First-principles data

Crystal  Symmetry  System  Method  N(E) within ~0.4 eV of E_F [states/eV per atom]
hexagonal Zr2S  P6_3/mmc, hexagonal  neutral interstitial Kr atom (Kr_i), calculated in a cell of 24 atoms  HSE06  0.401
orthorhombic CaYAu2Ga4  Amm2, orthorhombic  Zr incorporated on the Ca sublattice (Zr_Ca), site fraction 1/4  PBEsol  0.319
cubic Nb3In  Pm-3n, cubic  Na incorporated on the In sublattice (Na_In), site fraction 1/8  r2SCAN  1.226
La3Cu4P4O2  I4/mmm  neutral P-on-Cu antisite, 26-atom cell  r2SCAN  0.186